At the GGA-PBEsol level, BaTl₂ intermetallic (space group P6₃/mmc, no. 194) (+1.5% equibiaxial strain in (0001), other strain components zero) shows a mean distance to the nearest neighbour of 3.281 Å, a shortest distance from Ba to its first shell of neighbours of 3.512 Å and a longest distance from Ba to its first shell of neighbours of 4.150 Å. According to DFT-LDA, HfTi3 (space group P-6m2) has a density of states within about 0.2 eV of the Fermi level of 1.019 states/eV per atom and a mean Fermi velocity of 2.513 10⁵ m/s. According to HSE06@PBE, ordered In₀.₅Al₀.₅Sb (space group P4̄m2, no. 115) (-0.75% (001) biaxial strain) has a calculated band gap of 0.9 eV. At the PBE+D4 level, ordered Ga₀.₅Al₀.₅As₀.₅Sb₀.₅ (space group P3m1, no. 156) (+1% (0001) biaxial strain) shows a volume of 26 Å³/atom.